DFT results

Calculations on an O atom (neighbours Zn at 1.95 Å (which has 4 O), In at 2.06 Å (5 O), In at 2.16 Å (5 O), In at 2.64 Å (6 O)) in amorphous In-Ga-Zn oxide (In:Ga:Zn = 2:1:2) (defect-free, quenched sample 4, 1 eV broadening, energy scale calibrated to ZnO's measured peak) with r²SCAN with a full core hole (remark: such values missed their lab check; a learned potential made the glass) yield an O K-edge absorption onset at a cross section of 0.25 Mb of 531.59 eV, a center of mass of the O K-edge XAS spectrum between 528 and 548 eV of 538.01 eV, an O K-edge XAS peak position (1st of 3 peaks) of 533.4 eV, an O K-edge photoabsorption peak location (no. 2 of 3) of 536.4 eV and an O K-edge absorption peak energy (3rd of 3 peaks) of 538.0 eV.
Calculations on the positive Frank partial dislocation in cubic SiC (space group F4̄3m) ((111) stacking fault bounded by 1/3⟨111⟩ partials running along ⟨110⟩, minimum-energy core found, arrayed dipoles with a core-to-core spacing of 15 Å) with r2SCAN (remark: not checked against measurements; the cell has little or no gap, so it may not be converged) yield a lower end of the bond-angle range at the Si core of 85 degrees and a largest bond angle in the Si core of 136 degrees.
Calculations on substitutional P on the O site in cubic Sc₂O₃ with r²SCAN with HSE06 band edges (remark: such peaks were too low in GaN; this method missed its lab check on levels) yield a peak photon energy emitted if hole capture by the -1 charge state is radiative of 2.38 eV.
Calculations on an adlayer of RuCp on Ru/Si-terminated CsCl-type RuSi(110) (0.97 nm² cell) with rev-vdW-DF2 (remark: not checked against measurements; lies above a mixture of thinner and denser layers in rev-vdW-DF2) yield an average formation energy per adsorbate at a coverage of 2.1 nm⁻², relative to bulk Ru and gas-phase CH₄ and H₂ of 5.46 eV.